First-principles data

amorphous phase of InGaZnO4 (270 K/ps quench), 24 Zn atoms, quenched structure 7, no defects; DFT (r2SCAN) (remark: not checked against measurements; a learned potential made the glass); mean initial-state Zn 1s binding-energy shift (of the 15 bonded to 4 O, relative to the mean of all) 0.00 eV; mean initial-state Zn 1s binding-energy shift (of the 7 bonded to 5 O, relative to the mean of all) 0.03 eV